Computed values

## Pd7SnSb2As2 (space group I4/mmm)
DFT-r2SCAN results
width of the hyperbolic frequency range: 0.28 eV
avg. Im ε_inter for λ from 800 to 2500 nm: 46

## Ca2NiPt2 (space group Immm)
DFT-r2SCAN results
width of the hyperbolic frequency range: 0.00 eV
avg. Im ε_inter for λ from 800 to 2500 nm: 29

## MoNiIr (space group Imm2)
DFT-r2SCAN results
width of the hyperbolic frequency range: 0.00 eV
avg. Im ε_inter for λ from 800 to 2500 nm: 50

## Zr6AlO (space group R-3)
DFT-r2SCAN results
width of the hyperbolic frequency range: 0.00 eV
avg. Im ε_inter for λ from 800 to 2500 nm: 41